First-principles data

Pt₄Sc₅Si₆ in Immm, #71 was studied in r²SCAN, where its bulk modulus equals 146 GPa.